Computed values

compound & symmetry & case & functional & remark & result \\
\hline
Br loss from adsorbed MoO$_{2}$(NH)Br$_{2}$ to give MoO$_{2}$(NH)Br* and Br* on β-Mo$_{2}$N(001) with Mo/N termination & - & - & rev-vdW-DF2 & - & transition-state Mo–Br bond length for the bond being broken 3.24 Å; transition-state imaginary-mode wavenumber with immobile slab atoms, sign dropped 38 1/cm; q$_{Bader}$(ads) at the TS -1.84 e; zero-point vibrational energy correction to the forward reaction barrier -0.01 eV \\
bare Mo(110) & - & inhibitor layer of isopropanol (bound by iPrOH → C3H7O* + ½ H2), 1.54 nm² cell & RPBE//r²SCAN+rVV10 & r2SCAN+rVV10 missed its lab check on layers' densities and losses; the full layer's count is a toss-up & saturation coverage θ$_{sat}$ (filled until no sites remain or further molecules gain over 1.3 eV less than the first) 3.9 molecules per nm² \\
wurtzite polymorph of AlN & - & stress-free, single domain & HSE06 & - & d33 piezoelectric coefficient 5.3 pm/V; d31 piezoelectric coefficient -2.2 pm/V; d15 piezoelectric coefficient -2.6 pm/V; effective piezoelectric coefficient d33,f of a clamped film along c 4.02 pm/V \\
hydroxylated monoclinic-phase HfO$_{2}$ ($\bar{1}$11), OH site density 2.3 per nm² terminal plus 2.3 per nm² bridging & - & reaction O-H* + O-ZnEt* → (O)2Zn* + C2H6 (later ligand exchange; following O-H* + ZnEt2 → O-ZnEt* + C2H6; the grafted Zn is bonded to one O and one OH of the surface), 1.31 nm² supercell & RPBE//r²SCAN+rVV10 & not checked against measurements & overall reaction energy, products separated 0.61 eV; reaction energy to the separated products at the best site found 0.51 eV; pre-desorption reaction energy (to adsorbed products) 0.66 eV; energy of desorption of the gaseous product -0.05 eV \\
gas-phase dissociation Zr(SiH3)(OMe)3 → Zr(OMe)3 + SiH3 & - & - & B2GP-PLYP-D3(BJ)//ωB97X-D3(BJ) & not checked against measurements & bond cleavage energy at 0 K 2.70 eV \\
InPtLi$_{2}$ & F$\bar{4}$3m & - & RPBE & not checked against measurements & Fermi surface area (both spin channels included) 30.9 Å⁻²; Fermi velocity averaged over the Fermi surface 9.23 ×10⁵ m/s; N(E$_{F}$) 0.373 states/(eV atom) \\
V_N near the interfaces of Si$_{3}$N$_{4}$ on polar-terminated Al$_{0.25}$Ga$_{0.75}$N & - & 1.2 Å into the amorphous Si3N4 from interface 1, the metal face, (0001), of Al0.25Ga0.75N against Si3N4, total charge +2, reaction: H in the N vacancy → the vacancy + H on a nearby anion & HSE06 + transition-state theory with a kT/h prefactor & one path at one site in one model; a higher saddle may be missing; more than one step, with one saddle converged; not checked against measurements & base-10 logarithm of the zero-point-corrected forward rate in s⁻¹ at 125 °C -20.4; base-10 logarithm of the zero-point-corrected forward rate in s⁻¹ at 400 °C -6.5 \\
amorphous TiO$_{2}$ surface bearing 4.1 OH groups per nm² & - & reaction Ru(tmm)(CO)3 → Ru(tmm)(CO)2* + CO (Ru(tmm)(CO)3 = tricarbonyl(trimethylenemethane)ruthenium) at a full inhibitor layer of pyridine (bound by pyridine + H* → C5H6N*; 1.4 per nm²), less one molecule per cell,, supercell area 1.46 nm², p$_{gas}$ = 10 Pa & transition-state theory on ωB97M-V//r²SCAN+rVV10 & not checked against measurements; an unconfirmed saddle; one patch of a glass that a learned potential made; with estimated vibrations & log10 of the first-order rate constant for reaction of the adsorbed species, in s⁻¹, at 250 °C -2.8 \\
amorphous Al$_{2}$O$_{3}$ surface bearing 7.2 OH groups per nm² & - & reaction O-H* + AlMe2(OiPr) → O-AlMe2* + iPrOH (AlMe2(OiPr) = isopropoxodimethylaluminium) at a full inhibitor layer of aniline (bound by aniline + OH* → C6H6N* + H2O; 4.5 per nm²), supercell area 1.11 nm², p$_{gas}$ = 10 Pa & transition-state theory on HSE06-D3(BJ)//r²SCAN+rVV10 & not checked against measurements; a higher saddle may lie on the way; one patch of a glass that a learned potential made; the slab has a lower form; with estimated vibrations & log10 of the net rate per site in s⁻¹ at 150 °C, ignoring competing reactions -31.1; log10 of the net rate per site in s⁻¹ at 250 °C, ignoring competing reactions -25.7; log10 of the net rate per site in s⁻¹ at 350 °C, ignoring competing reactions -22.0 \\
reaction of Si(OH)$_{3}$-NHSiH$_{3}$ (SiN cluster model) with liquid water to break the Si-N bond & - & 3 additional explicit water molecules, pure water, associative mechanism & DLPNO-CCSD(T)/CBS//B3LYP-D4 plus ωB97M-V/SMD solvation & this method missed its lab check; the change with temperature is unreliable; ωB97M-V's Si-N barriers are far below those from measured etch rates & decadic logarithm of the Eyring–Polanyi rate per bond in s⁻¹ at 80 °C in neat water -3.2; decadic logarithm of the Eyring–Polanyi rate per bond in s⁻¹ at 160 °C in neat water -1.9 \\
gaseous Si(NSi2H6)⁻ & - & triplet, anion of: (disilylamido)silicon & ωB97X-D3(BJ) & - & E$_{ZPE}$ 1.534 eV \\
Zn_Hf near the a-HfO$_{2}$/a-InGaZn$_{4}$O$_{7}$ interface & - & d = 1.0 Å from interface 1 into a-HfO$_{2}$, local coordination 5 × O & HSE06 & one site in one model; the glass itself may hold the carrier; this method missed its lab check; includes rebonding & ΔQ = (Σ m$_{i}$ ΔR_i²)^½ between charge states 0 and -2 12.0 amu^½ Å \\
gaseous BMe(OMe)2⁺ & - & doublet, cation of: dimethoxy(methyl)borane & ωB97X-D3(BJ) & - & distance between the central B atom and a coordinating C atom 1.552 Å; shortest centre–ligand B–O bond distance 1.314 Å; longest B–O distance from the central atom to a ligand 1.499 Å; smallest angle subtended at boron by its carbon and oxygen neighbours 113 °; largest ∠C–B–O 136 °; angle between two B–O bonds 110 ° \\
Cl solute at the fcc Cu Σ5 (001) twist boundary & - & 1.56 solutes per nm² of boundary & PBEsol & the same calculation in r2SCAN missed its lab check & minimum segregation energy over all sites, relative to the most stable bulk Cu site (negative if bound) -0.80 eV \\
gaseous AlMe2(OSiH3) & - & name: dimethyl(siloxo)aluminium & binary-encounter-Bethe (BEB) theory on Hartree-Fock orbitals with an ωB97M-V threshold & not checked against measurements & total electron ionization cross section at 70 eV 13.9 Å²; total electron ionization cross section at 100 eV 13.5 Å²; total electron ionization cross section at 200 eV 10.5 Å²; total electron ionization cross section at 500 eV 6.09 Å²; total electron ionization cross section at 1000 eV 3.67 Å² \\
XeF$_{2}$ adsorption on Si(100)-2×1 with a single Cl on each atom of every dimer & - & non-dissociative adsorption, θ = 0.85 nm⁻² & RPBE-D3//r²SCAN+rVV10 & not checked against measurements; at best metastable, as a reacted form is lower in r2SCAN+rVV10 & adsorbate binding energy E$_{b}$ (more negative = stronger binding) 0.00 eV \\